DFT results

Task: estimate the GGA-PBEsol result for the (110) surface plane of Mo1 W8 in I4/mmm, tetragonal (6.7 Å thick layer).
Answer: N(E) within ~0.2 eV of E_F 0.859 states/eV per atom